Computed values

## W2SeTe3 (P-3m1, no. 164)
DFT-LDA results
remark: doubtful: it includes the strain energy of another functional's geometry
energy difference ΔE with respect to the P3m1 arrangement having 7% dissimilar-atom pairs: 1.007 meV atom⁻¹

## TaW2Mo2C5 (P3m1, no. 156), ordered P3m1 structure with 17% unlike-atom pairs
PET-OMat-S (machine-learned potential) results
energy difference ΔE with respect to the P3m1 arrangement having 7% dissimilar-atom pairs: -0.218 meV atom⁻¹